| formula | symmetry | system | method | remark | total spin magnetic moment of the cell [Bohr magnetons] | highest spin magnetic moment among all atomic sites [Bohr magnetons] |
|---|---|---|---|---|---|---|
| Al$_{6}$Ni$_{3}$Co$_{2}$Ru | Pmm2 | point defect $\mathrm{Ru_{Co}}^{×}$ (next to 8 Al, 3 Co and 3 Ni), cell size N$_{atoms}$ = 24 | vdW-DF2 | doubtful | 0.146 | 0.096 |
| BaLi$_{2}$SiSSe$_{3}$ | Cm | point defect $\mathrm{Cl_{Se}}$ (site 1 of 2), sublattice concentration 1/12 | DFT-r2SCAN | - | 1 | 0.272 |